Simulation summary

HgPo (10-10) surface [P3_121], 9.3 Å thin film | TASK | E_vac − E_F: 4.5 eV
Sn4PSe3 (100) surface [I4/mmm], 8.7 Å thin film | DFT-LDA | E_vac − E_F: 4.5 eV
BaIrAs2, (001) film, about 11 Å thick (on the ordered crystal's own axes), with Ni for the outermost Ir | HSE06 hybrid DFT | E_vac − E_F: 3.4 eV
Ti2NiAl3 [P63/mmc], (10-10) surface, 13.2 Å film | HSE06 hybrid DFT (remark: doubtful) | E_vac − E_F: 4.0 eV
La5RuSe4 (110) surface [I4/m], 13.4 Å thin film | GGA-PBEsol | E_vac − E_F: 2.8 eV
LaY3In2 (110) surface [Pmc2_1], 14.0 Å thin film | HSE06 hybrid DFT | E_vac − E_F: 3.5 eV
Sc2PtSn, (110) surface slab, ~9 Å thick, indexed on the ordered crystal's axes, outermost Sc replaced by Hf | MS-B86bl | E_vac − E_F: 3.9 eV
Sr2LaTe3 (10-10) surface [P-3m1], 11.9 Å thin film | vdW-DF | E_vac − E_F: 2.6 eV